{"compound": "hydroxylated monoclinic HfO2 (-111) with terminal OH, bridging OH and H2O densities of 2.3, 2.3 and 2.3 nm⁻² respectively", "system": "reaction O-H* + ZnEt2 → O-ZnEt* + C2H6 (first ligand exchange), in-plane supercell area 1.31 nm²", "method": "rev-vdW-DF2//r2SCAN+rVV10", "remark": "not checked against measurements; other bonds change too", "ΔE_rxn from the separated reactants to the separated products [eV]": -1.01, "reaction energy ΔE, separated reactants → adsorbed products (before desorption) [eV]": -1.23, "energy cost of desorbing the gaseous product from the surface [eV]": 0.22}
{"compound": "the reaction Ir(CH2CHCH2)3* + O* → Ir(CH2CHCH2)2* + CH2CH(CH2)O* on Ir(100)", "method": "rev-vdW-DF2", "remark": "this method puts whole depositions too far uphill", "reaction energy with each species adsorbed separately [eV]": -3.92}
{"compound": "B- and P-doped silica glass with B:P:Si = 3:2:14 (simulated as Si28B6P4O75)", "system": "reaction P-O + HCl → P-Cl + H-O of one molecule with one P-O bond, lowest among the bonds of this kind examined", "method": "r2SCAN on r2SCAN+rVV10 geometries", "remark": "the same calculation in r2SCAN+rVV10 missed its lab check on reaction energies; the glass is a bond-switching model", "reaction energy relative to the gas-phase molecule and the pristine glass (negative = exothermic) [eV]": 0.09}
{"compound": "W(110) clean surface", "system": "reaction Si2H6 → SiH3* + SiH3* (dissociative adsorption), in-plane supercell area 1.13 nm²", "method": "RPBE//r2SCAN+rVV10", "remark": "not checked against measurements", "reaction energy with the separated reactants as the zero of energy, to the product [eV]": -3.90}
{"compound": "O-transfer step from adsorbed CF3CO to the Rh(100) surface, CF3CO* → CCF3* + O*", "method": "RPBE//rev-vdW-DF2", "remark": "not checked against measurements", "reaction energy with each species adsorbed separately [eV]": -0.13}
{"compound": "the reaction Al(CH3CH(CH2)CH3)2(acac)* → Al(CH3CH(CH2)CH3)2* + acac* on Al/Cu-terminated θ-CuAl2(101)", "system": "acac: acetylacetonate", "method": "RPBE//rev-vdW-DF2", "remark": "this method puts whole depositions too far uphill", "reaction energy with each species adsorbed separately [eV]": -0.40}
{"compound": "reaction cyclo[C(CH3)(NCH3)N(CH3)SiH2]* → SiH2C(CH3)(NCH3)2* on Ni/Si-terminated NiSi(010) (axes b < a < c)", "method": "r2SCAN+rVV10//rev-vdW-DF2", "remark": "not checked against measurements; a bond is so stretched that an adsorbate may be little more than its pieces", "reaction energy with each species adsorbed separately [eV]": -0.83}
{"compound": "diamond(110) that is otherwise H-covered", "system": "reaction CH3* → CH2* + H* (decomposition of an adsorbed fragment; the group's H moves to a surface C atom that is bonded to its site) at two bonded surface atoms (C-CH3 and bare C), A_cell = 1.07 nm²", "method": "HSE06-D3(BJ)//r2SCAN+rVV10 with a ωB97M-V cluster correction", "remark": "not checked against measurements", "ΔE_rxn [eV]": -0.07}
{"compound": "α-cristobalite SiO2(101) with 4.9 Q3 silanols (single Si-OH) per nm²", "system": "reaction O-Mn(C5H5)* + N2H4 → O-Mn(NHNH2)* + CpH (co-reactant's ligand exchange; following O-H* + MnCp2 → O-Mn(C5H5)* + CpH; the grafted Mn is bonded to one O and one OH of the surface), in-plane supercell area 1.63 nm²", "method": "rev-vdW-DF2//r2SCAN+rVV10", "remark": "not checked against measurements; other bonds change too; the reference surface isn't in its lowest form", "ΔE_rxn from the separated reactants to the separated products [eV]": 0.29, "reaction energy ΔE, separated reactants → adsorbed products (before desorption) [eV]": -0.58, "energy cost of desorbing the gaseous product from the surface [eV]": 0.87}
{"compound": "4H-SiC(0001), with one H on each top Si atom", "system": "etch step (*C)3Si• + Cl2(g) → (*C)3SiCl + Cl(g) (the dangling bond taking Cl from Cl2), 0.98 nm² cell", "method": "HSE06-D3(BJ)//r2SCAN+rVV10", "remark": "not checked against measurements; its electronic state is in doubt; on the hexagonally stacked one of this polytype's two terraces; without the halogen atom's spin-orbit coupling", "energy of the adsorbed products relative to the separated reactants [eV]": -2.58}
{"compound": "surface step Ni(CH2CHCH2)2* + H* ⟶ Ni(CH2CHCH2)* + CH3CHCH2* on Ni2Al3(10-11) terminated by Al", "method": "optB88-vdW//rev-vdW-DF2", "remark": "this method puts whole depositions too far uphill", "reaction energy with each species adsorbed separately [eV]": -0.74}
{"compound": "Hf(NH2)I3*-to-Hf(HI)(NH)I2* step over the Hf/N-terminated HfN(100) facet", "method": "optB88-vdW//rev-vdW-DF2", "remark": "this method puts whole depositions too far uphill", "reaction energy with each species adsorbed separately [eV]": 2.33}
{"compound": "reaction Ti(CH3)2Cp2* + H* → Ti(CH3)Cp2* + CH4* on N/Ti-terminated TiN(100)", "method": "r2SCAN+rVV10//rev-vdW-DF2", "remark": "this method puts whole depositions too far uphill", "reaction energy with each species adsorbed separately [eV]": -1.44}
{"compound": "fragmentation of surface-bound CH3C(CH2)N into CH3CN and CH2 adsorbates on Si-terminated CoSi2(111) after preadsorption of 5.4 × 10¹⁴ N atoms/cm²", "system": "slab cell with a surface area of 1.12 nm²", "method": "r2SCAN+rVV10//rev-vdW-DF2", "remark": "not checked against measurements; the surface itself rearranges; the layer rearranges into a lower form than its reference; the layer has a lower arrangement that the search missed; may include a further rebuilding of the surface; the layer is metastable", "reaction energy with each species adsorbed separately [eV]": 1.62}
{"compound": "(0001) LaF3 surface", "system": "ligand transfer F* + AlCl(CH3)2 → CH3* + AlFCl(CH3), which hands CH3 to a top La atom (originally bonded to 9 F; already with 2 CH3 in place of as many F), 1.33 nm² slab cell", "method": "rev-vdW-DF2//r2SCAN+rVV10", "remark": "not checked against measurements; the ligand ends on another atom", "ΔE_rxn (separated reactants → separated products) [eV]": 1.00, "desorption energy of the gaseous reaction product [eV]": 1.73}
{"compound": "elementary step HCO* → CH* + O* on CoAl(110) (Al/Co termination, Al(CH3) precoverage 3.3 nm⁻²)", "system": "slab cell with a surface area of 0.91 nm²", "method": "rev-vdW-DF2", "remark": "not checked against measurements; the program warned about an electronic state", "reaction energy with each species adsorbed separately [eV]": -0.74}